Computed values

According to HSE06 on r²SCAN geometries, an O atom (bonded to 2 In, 1 Ga and 1 Zn; 2.69 Å from the defect) at an O vacancy (charge +2; the missing O was bonded to 2 In, 1 Ga and 1 Zn; nearest metals Zn at 2.0 Å, Ga at 2.5 Å, In at 2.6 Å, In at 2.7 Å and Ga at 2.8 Å) in a-InGaZnO (In:Ga:Zn = 2:1:2) (remark: such values missed their lab check; a learned potential made the glass) has a C_Q(¹⁷O) of -3.07 MHz.

At the HSE06 on r²SCAN geometries level, an O atom (bonded to 2 Ga and 2 Zn; to 2 Ga and 1 Zn without the defect; 2.74 Å from the defect) at interstitial H (charge -1; as a hydroxyl; nearest metals Ga at 2.3 Å, Zn at 2.4 Å, Ga at 2.6 Å, Ga at 3.1 Å and Zn at 3.2 Å) in amorphous Ga-Zn mixed oxide with a molar Ga-to-Zn ratio of 5:1 (remark: such values missed their lab check; a learned potential made the glass; metals trap two of the electrons) shows a C_Q(¹⁷O) of 5.16 MHz.

At the HSE06 on r²SCAN geometries level, an O atom (bonded to 2 In and 3 Zn; 3.58 Å from the defect) at interstitial H (charge +1; as a hydroxyl; nearest metals Zn at 2.5 Å, Zn at 2.5 Å, Zn at 2.7 Å, Zn at 2.7 Å and In at 2.8 Å) in amorphous In-Zn oxide (In:Zn = 1:2) (remark: such values missed their lab check; a learned potential made the glass) shows a C_Q(¹⁷O) of 3.23 MHz.

At the HSE06 on r²SCAN geometries level, an O atom (bonded to 3 In; 3.33 Å from the defect) at an O vacancy holding one H (charge +1; as H on metal; the missing O was bonded to 3 In and 1 Ga; nearest metals Ga at 2.0 Å, In at 2.1 Å, In at 2.2 Å, In at 2.4 Å and In at 3.6 Å) in amorphous In-Ga mixed oxide with a molar In-to-Ga ratio of 3:1 (remark: such values missed their lab check; a learned potential made the glass) shows a C_Q(¹⁷O) of 5.92 MHz.

According to LAK on r²SCAN geometries, an O atom (neighbours Zn at 1.98 Å (which has 4 O), Zn at 2.00 Å (4 O), Zn at 2.11 Å (2 O), In at 2.11 Å (5 O); H at 2.30 Å; 2.3 Å from the defect) at an O vacancy with one H 2.3 Å away (charge -1; as H on metal; the missing O was bonded to 1 In and 4 Zn; the metals nearest to the vacant site are Zn at 1.5 Å, Zn at 1.7 Å, Zn at 2.0 Å, Zn at 2.4 Å and In at 2.4 Å) in amorphous In-Zn mixed oxide with a molar In-to-Zn ratio of 1:5 (remark: such values missed their lab check; a learned potential made the glass; it may ionize in a larger cell; metals trap two of the electrons, and in HSE06 such forms are almost never as stable as charge +1; the sign means little, as η is near 1) has a C_Q(¹⁷O) of 2.09 MHz and an electric-field-gradient (EFG) asymmetry η of 0.90.

At the r²SCAN with semicore states level, an O atom (bonded to 3 In and 1 Ga at 2.08 to 2.41 Å) in a-InGaZnO (In:Ga:Zn = 3:1:1) (pristine, quenched model 7) (remark: such values missed their lab check; a learned potential made the glass) shows a C_Q(¹⁷O) of 0.91 MHz.

According to LAK on r²SCAN geometries, an O atom (bonded to 2 In and 2 Ga at 1.95 to 2.32 Å) in amorphous In-Ga oxide (In:Ga = 2:1) (defect-free, quenched sample 7) (remark: such values missed their lab check; a learned potential made the glass) has a C_Q(¹⁷O) of 2.91 MHz.

At the LAK on r²SCAN geometries level, an O atom (bonded to 2 Ga and 1 Zn; 3.95 Å from the defect) at an O vacancy with one H 2.3 Å away (charge -1; as H on metal; the missing O was bonded to 1 Ga and 3 Zn; the metals nearest to the vacant site are Ga at 1.5 Å, Zn at 1.7 Å, Zn at 1.7 Å, Zn at 2.6 Å and In at 3.4 Å) in amorphous In-Ga-Zn oxide (In:Ga:Zn = 1:3:6) (remark: such values missed their lab check; a learned potential made the glass; metals trap two of the electrons, and in HSE06 such forms are almost never as stable as charge +1) shows a C_Q(¹⁷O) of 4.29 MHz.

At the DFT (r2SCAN) level, an O atom (bonded to 1 In and 2 Ga; 3.48 Å from the defect) at an O vacancy holding one H (charge -1; as H on metal; the missing O was bonded to 2 In and 1 Ga; nearest metals Zn at 1.6 Å, Ga at 1.7 Å, In at 2.3 Å, In at 2.5 Å and In at 3.7 Å) in a-InGaZnO (In:Ga:Zn = 1:2:1) (remark: such values missed their lab check; a learned potential made the glass; metals trap two of the electrons, and in HSE06 such forms are almost never as stable as charge +1) shows a C_Q(¹⁷O) of 4.99 MHz and an electric-field-gradient (EFG) asymmetry η of 0.85.

At the HSE06 on r²SCAN geometries level, an O atom (bonded to 3 In; 3.00 Å from the defect) (the lower in coupling of 2 such) at an O vacancy (charge +2; the missing O was bonded to 3 In and 1 Zn; nearest metals Zn at 2.0 Å, In at 2.4 Å, In at 2.5 Å, In at 2.6 Å and In at 3.3 Å) in amorphous In-Zn mixed oxide with a molar In-to-Zn ratio of 2:1 (remark: such values missed their lab check; a learned potential made the glass) shows a C_Q(¹⁷O) of -4.44 MHz.

According to LAK on r²SCAN geometries, an O atom (bonded to 1 Ga and 2 Zn; to 1 Ga and 3 Zn without the defect; 3.79 Å from the defect) at interstitial H (charge -1; as a hydroxyl; nearest metals Ga at 2.5 Å, Zn at 2.6 Å, Zn at 2.6 Å, Zn at 2.9 Å and Ga at 2.9 Å) in a-InGaZnO (In:Ga:Zn = 1:1:4) (remark: such values missed their lab check; a learned potential made the glass; it may ionize in a larger cell; metals trap two of the electrons, and in HSE06 such forms are almost never as stable as charge +1) has a C_Q(¹⁷O) of -3.46 MHz.

At the HSE06 on r²SCAN geometries level, an O atom (bonded to 1 Ga and 2 Zn; 3.44 Å from the defect) at an O vacancy with one H 3.9 Å away (charge -1; as H on metal; the missing O was bonded to 4 Zn; the metals nearest to the vacant site are Zn at 1.6 Å, Zn at 1.8 Å, Zn at 1.9 Å, Zn at 2.1 Å and Zn at 2.9 Å) in amorphous Ga-Zn oxide (Ga:Zn = 1:2) (remark: such values missed their lab check; a learned potential made the glass; it may ionize in a larger cell; metals trap two of the electrons, and in HSE06 such forms are almost never as stable as charge +1) shows a C_Q(¹⁷O) of 4.05 MHz.